Simulation summary

- monoclinic HfO₂ (space group P2₁/c, no. 14), Al-Sr pair (Al_Hf–Sr_Hf): DFT-r2SCAN metastable triple acceptor level (3-/2-) above Ev 1.30 eV